First-principles data

| formula | space group | method | result | observed |
|---|---|---|---|---|
| C<sub>26</sub>H<sub>28</sub>N<sub>4</sub>O<sub>10</sub> | P-1, No. 2 | r2SCAN+rVV10 | hole effective mass along the a axis 3.4 m_0 | - |
| NaLi3ZnTeO6 | C2 | r2SCAN | hole effective mass along [10−1] 5.1 m_0; effective mass of holes in the b direction 6.6 m_0; hole effective mass along [101] 6.7 m_0 | - |
| SrEuBr<sub>4</sub> | P2/m, No. 10 | r2SCAN+rVV10 | effective mass of holes in the b direction 21 m_0 | - |
| TlPuH<sub>2</sub>Br<sub>8</sub> | P-1, No. 2 | r2SCAN+rVV10 | hole effective mass m<sub>h</sub>* at 3° from the (001) normal 0.58 m_0; effective hole mass along a direction 17° from the a axis 2.6 m_0; effective hole mass 13° away from the [110] direction 7.9 m_0 | - |
| ZnS | P3m1, No. 156 | r2SCAN | m<sub>h</sub> (∥ ab) 1.1 m_0; m*<sub>h</sub>,∥c 2.0 m_0 | ZnS (hexagonal): hole mass 1.4 m_e (along c, heavy hole); ZnS (wurtzite, P63mc): hole mass 0.49 m_e (in the basal plane, 298 K) |
| HgCdS<sub>2</sub> | I-42d, No. 122 | r2SCAN+rVV10 | m<sub>h</sub> (∥ ab) 0.79 m_0; m*<sub>h</sub>,∥c 0.78 m_0 | - |
| K<sub>2</sub>LiRuF<sub>6</sub> | I4/mmm, No. 139 | r2SCAN | m<sub>h</sub> (∥ ab) 12 m_0; m*<sub>h</sub>,∥c 5.7 m_0 | - |
| Cs<sub>2</sub>EuBr<sub>4</sub> | I4/mmm, No. 139 | r2SCAN+rVV10 | m<sub>h</sub> (∥ ab) 16 m_0 | - |
| Sr<sub>7</sub>Ag<sub>2</sub>Al<sub>6</sub>F<sub>34</sub> | C2/m, No. 12 | r2SCAN | m*<sub>h</sub>,∥c 18 m_0 | - |
| FeAl<sub>2</sub>(PO<sub>4</sub>)<sub>3</sub> | P1, No. 1 | r2SCAN+U | effective hole mass 5° away from the [1−10] direction 13 m_0 | - |
| C10H22MgN4O16P4 | P-1 | r2SCAN+rVV10 | effective hole mass 19° away from the [01−1] direction 5.0 m_0; m<sub>h</sub>* (14° from a*) 6.0 m_0; effective hole mass 15° away from the [1−1−1] direction 18 m_0 | - |
| GeB<sub>4</sub>O<sub>7</sub> | Pmn2<sub>1</sub>, No. 31 | r2SCAN | m*<sub>h</sub>,∥c 1.9 m_0; effective mass of holes in the b direction 2.1 m_0; hole effective mass along the a axis 2.4 m_0 | - |